Computed values

time-dependent r2SCAN run on VP₂ in C2/m, monoclinic finished: main peak of electron energy loss by TDDFT = 22.0 eV
time-dependent r2SCAN run on W2AlB2 in P4/mbm finished: main peak of electron energy loss by TDDFT = 24.4 eV
time-dependent r2SCAN run on SrAlRuO₅ in C2/c, monoclinic finished: main peak of electron energy loss by TDDFT = 31.3 eV
time-dependent r2SCAN run on Ir₁₁Zn₆B₅ in Pmm2, orthorhombic finished: main peak of electron energy loss by TDDFT = 27.9 eV
time-dependent LDA run on Mg₃WN₄ in Pmn2₁, orthorhombic finished: main peak of electron energy loss by TDDFT = 18.6 eV
time-dependent LDA run on LiBa2RuO6 in Fm-3m finished: main peak of electron energy loss by TDDFT = 27.7 eV
time-dependent r2SCAN run on MgCr₂V₂S₈ in Imm2, orthorhombic finished: main peak of electron energy loss by TDDFT = 21.6 eV
time-dependent r2SCAN run on Mn₂AlSi₂ in C2/m, monoclinic finished: main peak of electron energy loss by TDDFT = 20.0 eV